First-principles data

Calculations on Na$_2$CdSnS$_4$ (No. 82) with DFT-r2SCAN yield a ΔE$_f$ of -0.95 eV per atom.

Calculations on FeV$_2$Se$_5$ (No. 63) with r²SCAN+rVV10 (remark: the magnetic order is undecided) yield a largest local moment of 3.01 Bohr magnetons, a saturation magnetisation μ_0M_s of 0.00 T and an unsigned degree of spin polarisation at E$_F$ of 0.00 %.